1. Ga6P3As2Sb (space group P3m1): PW91 ΔH_f -0.3 eV atom⁻¹
2. hexagonal Hf3Ge2 (space group P63/mmc, No. 194): PET-OMAD-S (machine-learned potential) ΔH_f -0.2 eV atom⁻¹